Computed values

PBEsol gives Ti2GaC MAX phase in P63/mmc (r2SCAN structure) a product ρλ of resistivity and mean free path (constant mean free path, along a) of 12.6 ×10⁻¹⁶ Ω m², a product ρλ of resistivity and mean free path (constant mean free path, along c) of 48.2 ×10⁻¹⁶ Ω m² and a product ρλ of resistivity and mean free path (constant mean free path, from the conductivity's mean over directions) of 16.7 ×10⁻¹⁶ Ω m².

LAK predicts that monoclinic niobium(IV) telluride (r2SCAN-optimized geometry with lattice parameters b < c < a) (remark: without dispersion, so weakly bound layers or chains may lie too far apart) has a product ρλ of resistivity and mean free path (constant mean free path, from the conductivity's mean over directions) of 42.4 ×10⁻¹⁶ Ω m².

r2SCAN predicts that AlZr$_{2}$ in I4/mcm, no. 140 (remark: not checked against measurements) has a product ρλ of resistivity and mean free path (constant mean free path, along a) of 15.4 ×10⁻¹⁶ Ω m², a product ρλ of resistivity and mean free path (constant mean free path, along c) of 9.68 ×10⁻¹⁶ Ω m² and a product ρλ of resistivity and mean free path (constant mean free path, averaged over directions) of 12.8 ×10⁻¹⁶ Ω m².

PBEsol gives Mo$_{6}$InS$_{8}$ Chevrel phase (at the r2SCAN equilibrium geometry) a product ρλ of resistivity and mean free path (constant mean free path, along a) of 43.5 ×10⁻¹⁶ Ω m², a product ρλ of resistivity and mean free path (constant mean free path, along c) of 26.9 ×10⁻¹⁶ Ω m² and a product ρλ of resistivity and mean free path (constant mean free path, from the conductivity's mean over directions) of 36.1 ×10⁻¹⁶ Ω m².

r2SCAN predicts that Al$_{4}$Pt$_{13}$Y$_{6}$ in Im-3m, no. 229 (at the r2SCAN equilibrium geometry) has a product ρλ of resistivity and mean free path (constant mean free path) of 29.2 ×10⁻¹⁶ Ω m².

r2SCAN with spin–orbit coupling gives ZrCu2P2 in P-3m1 (r2SCAN structure) a product ρλ of resistivity and mean free path (constant mean free path, along a) of 51.6 ×10⁻¹⁶ Ω m², a product ρλ of resistivity and mean free path (constant mean free path, along c) of 31.5 ×10⁻¹⁶ Ω m² and a product ρλ of resistivity and mean free path (constant mean free path, from the conductivity's mean over directions) of 42.6 ×10⁻¹⁶ Ω m².

HSE06 gives Ni$_{2}$SrGe in P6$_{3}$/mmc, no. 194 (remark: not checked against measurements) a product ρλ of resistivity and mean free path (constant mean free path, along a) of 7.51 ×10⁻¹⁶ Ω m², a product ρλ of resistivity and mean free path (constant mean free path, along c) of 76.9 ×10⁻¹⁶ Ω m² and a product ρλ of resistivity and mean free path (constant mean free path, averaged over directions) of 10.7 ×10⁻¹⁶ Ω m².

HSE06 gives L12 TiIr3 in Pm-3m (r2SCAN structure) a product ρλ of resistivity and mean free path (constant mean free path) of 9.44 ×10⁻¹⁶ Ω m².

PBEsol predicts that anti-ThCr2Si2-type BiLa$_{2}$O$_{2}$ (at the r2SCAN equilibrium geometry) has a product ρλ of resistivity and mean free path (constant mean free path, along a) of 19.4 ×10⁻¹⁶ Ω m², a product ρλ of resistivity and mean free path (constant mean free path, along c) of 15900 ×10⁻¹⁶ Ω m² and a product ρλ of resistivity and mean free path (constant mean free path, from the conductivity's mean over directions) of 29.0 ×10⁻¹⁶ Ω m².

HSE06 predicts that Sn$_{8}$Ba$_{3}$Li$_{4}$ in C2/m, no. 12 (r2SCAN-optimized geometry with lattice parameters b < c < a) has a product ρλ of resistivity and mean free path (constant mean free path, from the conductivity's mean over directions) of 102 ×10⁻¹⁶ Ω m².

r2SCAN with spin–orbit coupling gives Hg$_{3}$Zr in Pm-3m, no. 221 (at the r2SCAN equilibrium geometry) (remark: the lattice has imaginary phonons at 295 K in one or more functionals) a product ρλ of resistivity and mean free path (constant mean free path) of 13.7 ×10⁻¹⁶ Ω m².

HSE06 gives Zr$_{2}$SbP in P6$_{3}$/mmc, no. 194 (at the r2SCAN equilibrium geometry) a product ρλ of resistivity and mean free path (constant mean free path, along a) of 36.2 ×10⁻¹⁶ Ω m², a product ρλ of resistivity and mean free path (constant mean free path, along c) of 48.5 ×10⁻¹⁶ Ω m² and a product ρλ of resistivity and mean free path (constant mean free path, from the conductivity's mean over directions) of 39.6 ×10⁻¹⁶ Ω m².